Calculated properties

With r2SCAN+rVV10//rev-vdW-DF2, we obtain for MoO2(HCl)NCl* → MoO2NCl* + HCl* on the Mo/N-terminated β-Mo2N(001) surface (remark: this method puts whole depositions too far uphill) a reaction energy (each species adsorbed separately) of -0.16 eV. Calculations on the reaction NH3* → NH2* + H* on Mo(111) with rev-vdW-DF2 (remark: not checked against measurements) yield a reaction energy (each species adsorbed separately) of -0.69 eV. Calculations on the reaction GeCl2(g) → GeCl2* (addition to dangling bonds; the Ge atom bridges the two sites) at two bonded surface atoms (bare Ge and bare Ge) on Si(110) surface with its remaining dangling bonds terminated by H (1.25 nm² surface cell) with HSE06-D3(BJ)//r2SCAN+rVV10 (remark: not checked against measurements) yield a reaction energy (from the separated reactants to the product) of -1.15 eV. With optB88-vdW//rev-vdW-DF2, we obtain for the reaction Ti(CH3CH(CH2)CH3)(N(CH3)2)2Cl* → Ti(CH3C(CH2)CH3)(N(CH3)2)2Cl* + H* on Al-terminated Al3Ti(110) (remark: this method puts whole depositions too far uphill) a reaction energy (each species adsorbed separately) of 0.33 eV.